DFT results

1. AgIn3Sb2Te2 (No. 115): r2SCAN+rVV10 density 5.79 g/cm³, energy above competing phases 12 meV/atom, cohesive energy 2.97 eV/atom
2. hafnium disulfide (No. 194): r2SCAN+D4 density 5.92 g/cm³, energy above competing phases 244 meV/atom; vs measured: HfS2 (hexagonal, P-3m1): density = 6.03 g/cm³ (theoretical density)
3. Ni3GeO6 (No. 148): r2SCAN+U density 6.11 g/cm³, energy above competing phases 56 meV/atom
4. magnesium silicide (No. 225): r2SCAN density 2.00 g/cm³, energy above competing phases -85 meV/atom, cohesive energy 2.90 eV/atom; vs measured: density = 1.94 g/cm³ (cubic, 298 K)
5. silver (No. 63): r2SCAN density 10.25 g/cm³, energy above competing phases 32 meV/atom, cohesive energy 2.84 eV/atom, states at Fermi level 0.27 per eV per atom; vs measured: Ag (Fm-3m): density = 10.5 g/cm³ (bulk); Ag (fcc, Fm-3m): cohesive energy = 284.6 kJ/mol
6. Gd3CuO6 (No. 2): r2SCAN+U density 7.84 g/cm³, energy above competing phases 27 meV/atom
7. AgGaSiTe4 (No. 82): r2SCAN+rVV10 density 5.48 g/cm³, energy above competing phases 11 meV/atom, cohesive energy 3.21 eV/atom
8. Li2TaNbIr2Ga2 (R3m): r2SCAN+rVV10 density 11.85 g/cm³, energy above competing phases -1 meV/atom, cohesive energy 5.60 eV/atom
9. Pr2NpO4Se (No. 166): r2SCAN+U density 7.85 g/cm³, energy above competing phases 24 meV/atom
10. TiVO3 (No. 33): r2SCAN+U density 4.40 g/cm³, energy above competing phases 59 meV/atom
11. NaPrSnSe3 (No. 44): r2SCAN+rVV10 density 5.26 g/cm³, energy above competing phases 33 meV/atom
12. ordered In0.5Ga0.5Te (No. 140): HSE06+D3 density 6.57 g/cm³, energy above competing phases 37 meV/atom
13. orthorhombic MnCoGe: PBEsol density 8.36 g/cm³, energy above competing phases 35 meV/atom, states at Fermi level 0.59 per eV per atom
14. NbVP4 (No. 8): r2SCAN density 4.97 g/cm³, energy above competing phases 29 meV/atom, cohesive energy 4.80 eV/atom, states at Fermi level 0.06 per eV per atom
15. SrSe3 (No. 29): r2SCAN+rVV10 density 4.75 g/cm³, energy above competing phases 48 meV/atom, cohesive energy 3.66 eV/atom
16. K8NbMo7O24 (Pm-3m): r2SCAN density 5.01 g/cm³, energy above competing phases 5 meV/atom, cohesive energy 5.32 eV/atom, states at Fermi level 0.22 per eV per atom
17. hexagonal perovskite barium nickelate: r2SCAN+U density 6.13 g/cm³, energy above competing phases -69 meV/atom
18. Ag2PdO3 (No. 155): r2SCAN density 7.66 g/cm³, energy above competing phases 31 meV/atom, cohesive energy 3.36 eV/atom
19. ordered Sr2.5Ca0.5As2 (No. 43): r2SCAN+rVV10 density 4.15 g/cm³, cohesive energy 3.75 eV/atom
20. ScSbSe3 (R3m): vdW-DF-cx density 5.38 g/cm³, energy above competing phases 28 meV/atom
21. Li3AuZnAlAs3 (No. 20): r2SCAN density 5.59 g/cm³, energy above competing phases 39 meV/atom, cohesive energy 3.02 eV/atom
22. thorium dinitride (No. 61), spin-unpolarized: r2SCAN density 10.62 g/cm³, cohesive energy 6.44 eV/atom, states at Fermi level 0.062 per eV per atom
23. NiAs-type magnesium polonide: r2SCAN+rVV10 density 6.80 g/cm³, energy above competing phases 16 meV/atom; vs measured: density = 6.7 g/cm³ (NiAs type, calculated from lattice parameters)
24. TaNi2B2 (I4/mmm): PBEsol density 11.18 g/cm³, energy above competing phases 20 meV/atom, states at Fermi level 0.51 per eV per atom